DFT results

* tetragonal MgZnS₂ (magnesium zinc sulfide) in I-42d, no. 122: HSE06+BSE n at 589 nm including e–h interaction 2.347
* B4 magnesium selenide, +1.2% biaxial strain in the (10-10) plane: G0W0+BSE n at 589 nm including e–h interaction 2.242 [experiment: unstrained MgSe (rock salt, Fm-3m): refractive index 2.44 (at 589 nm)]
* trigonal AlB₂N₃ in P3m1, no. 156, -1% biaxial strain in the (11-20) plane: G0W0+BSE n at 589 nm including e–h interaction 2.190
* hexagonal gallium mononitride (GaN) in P6₃/mmc, no. 194: HSE06+BSE n at 589 nm including e–h interaction 2.944 [experiment: GaN (wurtzite, P63mc): refractive index 2.4 (at 555 nm, 300 K)]
* HfSnO4 in P-421m: HSE06+BSE n at 589 nm including e–h interaction 2.060
* 3C-carborundum in F-43m, no. 216, +1.5% shear strain between [110] and [001]: HSE06+BSE n at 589 nm including e–h interaction 2.742 [experiment: unstrained SiC (beta, F-43m): refractive index 2.66 (at 568 nm)]
* orthorhombic Ge₂N₂O in Cmc2₁, no. 36, -0.8% biaxial strain in the (001) plane: HSE06+BSE n at 589 nm including e–h interaction 2.029 [experiment: Ge2N2O (phase not stated): refractive index 1.8 (film, GeO2 layer nitrided by long ammonia anneal)]
* rhombohedral Mg₂InAl₃O₈ (magnesium indium aluminum oxide) in R-3m, no. 166: G0W0+BSE n at 589 nm including e–h interaction 1.745
* trigonal dimagnesium silicate (Mg₂SiO₄) in P-3m1, no. 164, +1.5% biaxial strain in the (0001) plane, other dimensions held: G0W0+BSE n at 589 nm including e–h interaction 1.668 [experiment: unstrained Mg2SiO4 (olivine): refractive index 1.651 (at 589 nm, mean index)]
* monoclinic strontium indium oxide (SrIn₂O₄) in P2₁/m, no. 11: HSE06+BSE n at 589 nm including e–h interaction 2.077
* rhombohedral InAlO₃ (indium aluminum oxide) in R3m, no. 160, -3.6% biaxial strain in the (11-20) plane: HSE06+BSE n at 589 nm including e–h interaction 1.961
* rhombohedral YLuO₃ (yttrium lutetium oxide) in R32, no. 155, on the lattice of YScO3: HSE06+BSE n at 589 nm including e–h interaction 2.070
* Al2TeSe4 in I4/m, -3% uniaxial strain along [110]: G0W0+BSE n at 589 nm including e–h interaction 3.135
* triclinic PbSn₃Cl₄I₄ in P1, no. 1: HSE06+BSE n at 589 nm including e–h interaction 2.766
* trigonal Sc₂InGa₃N₆ (scandium indium gallium nitride) in P-3m1, no. 164, on the lattice of Sc2InAl3N6: HSE06+BSE n at 589 nm including e–h interaction 2.872
* GaAl3N4 in P-43m, +0.75% biaxial strain in the (001) plane: G0W0+BSE n at 589 nm including e–h interaction 2.250